{"compound": "Y3Ru2Ni(101) slab", "space_group": "P4/mmm", "system": "9.6 Å film", "method": "MVS", "density of states within about 0.2 eV of the Fermi energy [states/eV per atom]": 0.706}
{"compound": "TiMoSeTe3", "space_group": "C2/m", "system": "2D slab, 1 layer", "method": "DFT (LDA)", "density of states within about 0.2 eV of the Fermi energy [states/eV per atom]": 0.698}
{"compound": "La5PSb4(001) slab", "space_group": "I4/mmm", "system": "15.9 Å film", "method": "DFT-r2SCAN", "density of states within about 0.2 eV of the Fermi energy [states/eV per atom]": 0.086}
{"compound": "YPtAu2", "space_group": "I4/mmm", "system": "(100) surface, 6.1 Å film", "method": "DFT-PBEsol", "density of states within about 0.2 eV of the Fermi energy [states/eV per atom]": 0.610}
{"compound": "Y3RuNi2(110) slab", "space_group": "P4/mmm", "system": "9.4 Å film", "method": "DFT-PBEsol", "density of states within about 0.2 eV of the Fermi energy [states/eV per atom]": 0.623}
{"compound": "U2Ni2Sn(100) slab", "space_group": "P4/mbm", "system": "10.0 Å film", "method": "DFT-r2SCAN", "remark": "doubtful: the cell isn't fully relaxed", "density of states within about 0.2 eV of the Fermi energy [states/eV per atom]": 1.132, "DOS spin polarization near EF [%]": 41.21, "largest on-site spin moment [μ_B]": 2.453}
{"compound": "Y5PdIn4(101) slab", "space_group": "P4/mmm", "system": "6.9 Å film", "method": "DFT-r2SCAN", "density of states within about 0.2 eV of the Fermi energy [states/eV per atom]": 0.769}
{"compound": "iridium monosilicide(010) slab", "space_group": "P21/c", "system": "6.8 Å film", "method": "r2SCAN+SOC", "density of states within about 0.2 eV of the Fermi energy [states/eV per atom]": 0.311}
{"compound": "TaSi2C3(110) slab", "space_group": "Cmc21", "system": "14.7 Å film", "method": "DFT-r2SCAN", "density of states within about 0.2 eV of the Fermi energy [states/eV per atom]": 0.303}
{"compound": "Co2PdNi2", "space_group": "I4/mmm", "system": "(110) surface, 7.2 Å film", "method": "DFT-r2SCAN", "density of states within about 0.2 eV of the Fermi energy [states/eV per atom]": 0.956, "DOS spin polarization near EF [%]": -73.99, "largest on-site spin moment [μ_B]": 2.193}
{"compound": "MgNiIn", "space_group": "Pnma", "system": "(100) surface, 17.0 Å film", "method": "DFT (LDA)", "density of states within about 0.2 eV of the Fermi energy [states/eV per atom]": 0.551}
{"compound": "BaGa3", "space_group": "P63/mmc", "system": "(10-11) surface, 10.9 Å film", "method": "DFT-HSE06", "density of states within about 0.2 eV of the Fermi energy [states/eV per atom]": 0.374}
{"compound": "Pd2AsTe(11-20) slab", "space_group": "P-6m2", "system": "7.9 Å film", "method": "MGGAC", "density of states within about 0.2 eV of the Fermi energy [states/eV per atom]": 0.459}
{"compound": "FePd5", "system": "film, in (010) orientation,, about 11 Å thick, with Ni for the outermost Pd", "method": "DFT-HSE06", "remark": "doubtful", "density of states within about 0.2 eV of the Fermi energy [states/eV per atom]": 0.423}
{"compound": "Mg2Sc2Pt3", "space_group": "R-3m", "method": "r2SCAN+SOC", "density of states within about 0.2 eV of the Fermi energy [states/eV per atom]": 0.488}
{"compound": "In2Sn7(10-10) slab", "space_group": "P-31m", "system": "19.7 Å film", "method": "HSEsol", "remark": "doubtful", "density of states within about 0.2 eV of the Fermi energy [states/eV per atom]": 0.471}
{"compound": "Ru4RhAl5", "system": "film, in (110) orientation,, about 9 Å thick ({310} on the underlying cubic axes)", "method": "vdW-DF3-opt1", "density of states within about 0.2 eV of the Fermi energy [states/eV per atom]": 0.856}
{"compound": "Ti4In(010) slab", "space_group": "Immm", "system": "7.8 Å film", "method": "TASK", "density of states within about 0.2 eV of the Fermi energy [states/eV per atom]": 1.349}
{"compound": "PtPdCu2(110) slab", "space_group": "Fm-3m", "system": "4.2 Å film", "method": "DFT (LDA)", "density of states within about 0.2 eV of the Fermi energy [states/eV per atom]": 1.332}
{"compound": "La2NiSn4(010) slab", "space_group": "Amm2", "system": "11.3 Å film", "method": "DFT-HSE06", "density of states within about 0.2 eV of the Fermi energy [states/eV per atom]": 0.605}
{"compound": "Ni2AlP(010) slab", "space_group": "P21/c", "system": "5.4 Å film", "method": "DFT-PBEsol", "remark": "doubtful", "density of states within about 0.2 eV of the Fermi energy [states/eV per atom]": 0.437}
{"compound": "La4ZnAl2(10-11) slab", "space_group": "R-3m", "system": "13.4 Å film", "method": "r2SCAN+SOC", "density of states within about 0.2 eV of the Fermi energy [states/eV per atom]": 0.961}
{"compound": "LaPtAuGa2", "space_group": "P4/nmm", "method": "WC", "remark": "doubtful", "density of states within about 0.2 eV of the Fermi energy [states/eV per atom]": 0.542}
{"compound": "L12 Ni3Ge", "method": "WC", "density of states within about 0.2 eV of the Fermi energy [states/eV per atom]": 0.599, "⟨vF⟩ [10⁵ m/s]": 1.443}
{"compound": "SrMgAu2Ga2(10-10) slab", "space_group": "P-3m1", "system": "15.4 Å film", "method": "DFT-HSE06", "density of states within about 0.2 eV of the Fermi energy [states/eV per atom]": 0.379}
{"compound": "Sc7Co2Se2(010) slab", "space_group": "Imm2", "system": "20.7 Å film", "method": "DFT-r2SCAN", "density of states within about 0.2 eV of the Fermi energy [states/eV per atom]": 0.825}
{"compound": "DyAgPb(10-10) slab", "space_group": "P63mc", "system": "4.1 Å film", "method": "DFT-PBEsol", "density of states within about 0.2 eV of the Fermi energy [states/eV per atom]": 3.396, "DOS spin polarization near EF [%]": -67.75, "largest on-site spin moment [μ_B]": 4.566}
{"compound": "Co3Al4", "space_group": "R3m", "system": "(11-20) surface, 6.8 Å film", "method": "HISS", "density of states within about 0.2 eV of the Fermi energy [states/eV per atom]": 0.209, "DOS spin polarization near EF [%]": 1.55, "largest on-site spin moment [μ_B]": 2.007}
{"compound": "Zr5Mo(101) slab", "space_group": "P4/mmm", "system": "6.4 Å film", "method": "DFT-r2SCAN", "density of states within about 0.2 eV of the Fermi energy [states/eV per atom]": 1.192}
{"compound": "LaInAl(11-20) slab", "space_group": "P-6m2", "system": "7.1 Å film", "method": "AM05", "density of states within about 0.2 eV of the Fermi energy [states/eV per atom]": 0.890}
{"compound": "Zr2Ni2Sb", "system": "film, in (100) orientation,, about 10 Å thick (on the ordered crystal's own axes)", "method": "DFT-HSE06", "density of states within about 0.2 eV of the Fermi energy [states/eV per atom]": 0.423}
{"compound": "La3SnSb2(100) slab", "space_group": "Immm", "system": "9.0 Å film", "method": "DFT (LDA)", "density of states within about 0.2 eV of the Fermi energy [states/eV per atom]": 0.527}